crystal & case & functional & remark & result \\
\hline
(CH3)2NNH2* → N(CH3)2* + NH2* on PF3-precovered Mo(110) (3.6 PF3/nm²) & supercell area of 1.12 nm² & optB88-vdW//rev-vdW-DF2 & the same calculation in rev-vdW-DF2 missed its lab check on clean surfaces' barriers & transition-state energy relative to the adsorbed reactant 0.39 eV; coverage-induced shift of the transition-state energy from its clean-surface value, both relative to the gas phase -0.42 eV \\
the reaction CH2CCHC* → CHCCHC* + H* on Rh(100) & - & rev-vdW-DF2 & this method missed its lab check & transition-state energy relative to the adsorbed reactant 0.24 eV \\
the reaction AlH(CH3)I* → AlH(CH3)* + I* on Al/Cu-terminated η2-CuAl(001) (axes b < c < a) & - & RPBE//rev-vdW-DF2 & - & transition-state energy relative to the adsorbed reactant 0.23 eV; apparent activation barrier, referenced to the gas-phase reactant -1.21 eV \\
elementary step SiH$_3$N(CH$_3$)$_2$* → SiH$_2$N(CH$_3$)$_2$* + H* on NiSi$_2$(111) (Si termination) with N(CH$_3$)$_2$ pre-adsorbed at 3.5 per nm² & in-plane cell area 1.15 nm² & r²SCAN+rVV10//rev-vdW-DF2 & the same calculation in rev-vdW-DF2 missed its lab check on clean surfaces' barriers & transition-state energy relative to the adsorbed reactant 0.83 eV; apparent activation barrier, referenced to the gas-phase reactant 0.34 eV \\